{"compound": "tetragonal AgGaGeSe4", "space_group": "I-4", "method": "r2SCAN meta-GGA", "minimum optical phonon frequency ω_min at the Γ point (imaginary modes negative) [cm-1]": 47.89}
{"compound": "triclinic C8H12N4", "space_group": "P-1", "system": "P = 0.5 GPa", "method": "rVV10", "minimum optical phonon frequency ω_min at the Γ point (imaginary modes negative) [cm-1]": 79.78}
{"compound": "tetragonal FeIrO4", "space_group": "I4_1md", "method": "MACE-MPA-0 (machine-learned potential)", "minimum optical phonon frequency ω_min at the Γ point (imaginary modes negative) [cm-1]": 120.9}
{"compound": "orthorhombic CaMgTa4O10", "space_group": "Amm2", "method": "MACE-MPA-0 (machine-learned potential)", "remark": "doubtful: it relaxed to a cell whose proportions differ from the given one's by over 8%", "minimum optical phonon frequency ω_min at the Γ point (imaginary modes negative) [cm-1]": -51.82}
{"compound": "Sc6Zn6In2Sn", "space_group": "C2/m", "method": "SevenNet-l3i5 (machine-learned potential)", "minimum optical phonon frequency ω_min at the Γ point (imaginary modes negative) [cm-1]": 38.89}
{"compound": "cubic Ag2HfWO6", "space_group": "Fm-3m", "method": "PET-OMat-S+D3(BJ) (machine-learned potential)", "minimum optical phonon frequency ω_min at the Γ point (imaginary modes negative) [cm-1]": -144.8}
{"compound": "tetragonal W2MnPd9", "space_group": "P4/mmm", "method": "PET-OMat-S (machine-learned potential)", "minimum optical phonon frequency ω_min at the Γ point (imaginary modes negative) [cm-1]": 65.77}
{"compound": "Rh7Au", "space_group": "Fm-3m", "method": "GFN1-xTB (tight binding)", "minimum optical phonon frequency ω_min at the Γ point (imaginary modes negative) [cm-1]": 107.0}
{"compound": "rhombohedral CoIn2PbO6", "space_group": "R3", "method": "CHGNet 0.3.0 (machine-learned potential)", "minimum optical phonon frequency ω_min at the Γ point (imaginary modes negative) [cm-1]": 85.56}
{"compound": "orthorhombic Ti5In3", "space_group": "Cmmm", "method": "DFT (PBEsol)", "minimum optical phonon frequency ω_min at the Γ point (imaginary modes negative) [cm-1]": 83.68}
{"compound": "rhombohedral TiCuB", "space_group": "R-3m", "method": "PET-OMat-S (machine-learned potential)", "minimum optical phonon frequency ω_min at the Γ point (imaginary modes negative) [cm-1]": 98.21}
{"compound": "orthorhombic Fe2Co5", "space_group": "Immm", "method": "EAM (force field)", "minimum optical phonon frequency ω_min at the Γ point (imaginary modes negative) [cm-1]": 48.69}
{"compound": "hexagonal LuIrAl", "space_group": "P-62m", "method": "HSE06 hybrid DFT", "minimum optical phonon frequency ω_min at the Γ point (imaginary modes negative) [cm-1]": 73.71}
{"compound": "orthorhombic TiZrCr", "space_group": "Imma", "method": "MACE-MPA-0 (machine-learned potential)", "minimum optical phonon frequency ω_min at the Γ point (imaginary modes negative) [cm-1]": 74.05}
{"compound": "tetragonal Rb2TeCl4I2", "space_group": "I4/m", "method": "r2SCAN meta-GGA", "minimum optical phonon frequency ω_min at the Γ point (imaginary modes negative) [cm-1]": 30.53}
{"compound": "hexagonal CsGeBi", "space_group": "P6_3mc", "method": "PET-OMat-S (machine-learned potential)", "minimum optical phonon frequency ω_min at the Γ point (imaginary modes negative) [cm-1]": 25.41}
{"compound": "tetragonal PbGeAs2", "space_group": "I-42d", "method": "DFT (PBEsol)", "minimum optical phonon frequency ω_min at the Γ point (imaginary modes negative) [cm-1]": 30.14}
{"compound": "hexagonal Zr6MnSn2", "space_group": "P-62m", "method": "DFT (PBEsol)", "minimum optical phonon frequency ω_min at the Γ point (imaginary modes negative) [cm-1]": 71.58}
{"compound": "tetragonal Cs2NiBrCl5", "space_group": "I4mm", "method": "PET-OMat-S (machine-learned potential)", "minimum optical phonon frequency ω_min at the Γ point (imaginary modes negative) [cm-1]": 44.21}
{"compound": "hexagonal Zr6WSb2", "space_group": "P-62m", "method": "DFT (PBEsol)", "minimum optical phonon frequency ω_min at the Γ point (imaginary modes negative) [cm-1]": 79.58}
{"compound": "orthorhombic W5Ni", "space_group": "Cmmm", "method": "EAM (force field)", "minimum optical phonon frequency ω_min at the Γ point (imaginary modes negative) [cm-1]": 103.4}
{"compound": "orthorhombic ordered In0.75Ga0.25As0.75Sb0.25", "space_group": "Amm2", "method": "HSE06 hybrid DFT", "minimum optical phonon frequency ω_min at the Γ point (imaginary modes negative) [cm-1]": 44.69}
{"compound": "orthorhombic Ir3Co4", "space_group": "Imm2", "method": "SevenNet-0 (machine-learned potential)", "remark": "not the ground state", "minimum optical phonon frequency ω_min at the Γ point (imaginary modes negative) [cm-1]": 49.01}
{"compound": "SrAuBiSe3", "space_group": "P21/m", "method": "PET-OMat-S (machine-learned potential)", "minimum optical phonon frequency ω_min at the Γ point (imaginary modes negative) [cm-1]": 12.95}
{"compound": "hexagonal Co5Si", "space_group": "P-62m", "method": "PET-OMat-S (machine-learned potential)", "minimum optical phonon frequency ω_min at the Γ point (imaginary modes negative) [cm-1]": 162.1}
{"compound": "orthorhombic V6Cr5Ga", "space_group": "Immm", "method": "DFT (PBEsol)", "minimum optical phonon frequency ω_min at the Γ point (imaginary modes negative) [cm-1]": 151.7}
{"compound": "cubic calcium disilicide", "space_group": "P4_332", "system": "at the lattice parameters of SrSi2", "method": "PET-OMAD-S (machine-learned potential)", "minimum optical phonon frequency ω_min at the Γ point (imaginary modes negative) [cm-1]": 38.93}
{"compound": "tetragonal La3GeN2", "space_group": "I4/mmm", "method": "PET-OMat-S (machine-learned potential)", "minimum optical phonon frequency ω_min at the Γ point (imaginary modes negative) [cm-1]": 59.37}
{"compound": "FeCoMn4", "space_group": "P21/m", "method": "PET-OMat-S (machine-learned potential)", "remark": "doubtful: it relaxed to a cell whose proportions differ from the given one's by over 8%", "minimum optical phonon frequency ω_min at the Γ point (imaginary modes negative) [cm-1]": 116.6}
{"compound": "tetragonal AgCu3Sn3", "space_group": "I4mm", "method": "MACE-MPA-0 (machine-learned potential)", "minimum optical phonon frequency ω_min at the Γ point (imaginary modes negative) [cm-1]": 28.09}
{"compound": "rutile magnesium difluoride", "method": "r2SCAN meta-GGA", "minimum optical phonon frequency ω_min at the Γ point (imaginary modes negative) [cm-1]": 84.53, "average ε_∞": 1.951, "directionally averaged long-wavelength refractive index": 1.397, "optical anisotropy Δn (n_e − n_o)": 0.013, "measured": "electronic permittivity 1.9 (rutile), refractive index 1.39 (at 633 nm), size of the birefringence 0.012 (single crystal, green light, optically positive)"}
{"compound": "tetragonal W2Ni", "space_group": "I4/mcm", "method": "PET-OMat-S (machine-learned potential)", "minimum optical phonon frequency ω_min at the Γ point (imaginary modes negative) [cm-1]": 106.2}